{"compound": "CaAg₂GeO₄", "space_group": "I-42m, #121", "system": "uniaxially strained by +2.4% along [100], zero transverse strain", "method": "DFT-PBEsol", "calculated band gap [eV]": 0.32}
{"compound": "Al₃P₂As", "space_group": "P3m1, #156", "method": "DFT-HSE06", "calculated band gap [eV]": 2.10}